RPBE predicts that CuTe (R3m) (remark: on (0001)) has a potential of zero charge in RPBE of 0.37 V and a double layer's capacitance in RPBE of 13.9 μF/cm².